Calculated properties

VCuIn2 in P4/mmm by GGA-PBEsol -> bulk modulus 119 GPa
AgIrRu4 in P3m1 by r2SCAN meta-GGA -> bulk modulus 266 GPa
GeSbTa in P4/nmm by PET-OMat-S (machine-learned potential) -> bulk modulus 127 GPa
AsMgRb in P4/nmm by PET-OMAD-S (machine-learned potential) -> bulk modulus 25 GPa
SiP2O6F2 in P-3 by SevenNet-0+D3(BJ) (machine-learned potential) -> bulk modulus 25 GPa
Ba4Pd in Pm-3m by GGA-PBEsol -> bulk modulus 16 GPa
CaMn2NbO6 in P1 by r2SCAN meta-GGA -> bulk modulus 139 GPa
CoFe2MnPt2 in P4/mmm by PET-OMat-S (machine-learned potential) -> bulk modulus 181 GPa
Al10NbW in P312 by GGA-PBEsol -> bulk modulus 122 GPa
AsIn in Pa-3 by GGA-PBEsol -> bulk modulus 55 GPa [measured: AsIn (F-43m): bulk modulus = 61 GPa]
C4TaW2Zr in P2/m by r2SCAN meta-GGA -> bulk modulus 332 GPa
CuScTi in P4/nmm by PET-OMat-S (machine-learned potential) -> bulk modulus 91 GPa